Computed values

formula & case & theory & remark & result \\
\hline
the reaction MoOF4* → MoOF3* + F* on Mo(110) precovered with 23.2 B per nm² & 1.12 nm² cell & harmonic transition-state theory on RPBE//rev-vdW-DF2 & DFT didn't follow the whole path; may be too fast, as any rise to the separated fragments isn't counted & decadic logarithm of the forward rate coefficient in s⁻¹ at 200 °C 9.9; decadic logarithm of the forward rate coefficient in s⁻¹ at 300 °C 10.3; decadic logarithm of the forward rate coefficient in s⁻¹ at 400 °C 10.6; log10 of the reactive sticking probability at 300 °C -6.8 \\
the reaction Ir(EtCp)(CO)2* → Ir(EtCp)(CO)* + CO* on Ir(111) & - & harmonic transition-state theory on optB88-vdW//rev-vdW-DF2 & the same calculation in rev-vdW-DF2 missed its lab check on barriers; an adsorbate's ring lies on the surface, and has nearly left its metal & decadic logarithm of the forward rate coefficient in s⁻¹ at 200 °C 11.0; decadic logarithm of the forward rate coefficient in s⁻¹ at 300 °C 11.3; decadic logarithm of the forward rate coefficient in s⁻¹ at 400 °C 11.6 \\
surface reaction Rh(CH$_{3}$)(CO)$_{2}$_ads → Rh(CO)$_{2}$_ads + CH$_{3}$_ads over Rh(100) & - & harmonic transition-state theory on r2SCAN+rVV10//rev-vdW-DF2 & the same calculation in rev-vdW-DF2 missed its lab check on barriers & decadic logarithm of the forward rate coefficient in s⁻¹ at 200 °C 12.4; decadic logarithm of the forward rate coefficient in s⁻¹ at 300 °C 12.5; decadic logarithm of the forward rate coefficient in s⁻¹ at 400 °C 12.5; log10 of the reverse rate constant in s⁻¹ at 300 °C, per site at unit coverages 10.5 \\
reaction Ru(acac)2(CO)2* → Ru(acac)2(CO)* + CO* on Ru(0001) precovered with 3.8 NH per nm² & 1.59 nm² cell, acac: acetylacetonate & harmonic transition-state theory on optB88-vdW//rev-vdW-DF2 & the same calculation in rev-vdW-DF2 missed its lab check on clean surfaces' barriers; may be too fast, as any rise to the separated fragments isn't counted & decadic logarithm of the forward rate coefficient in s⁻¹ at 200 °C 12.0; decadic logarithm of the forward rate coefficient in s⁻¹ at 300 °C 12.2; decadic logarithm of the forward rate coefficient in s⁻¹ at 400 °C 12.3 \\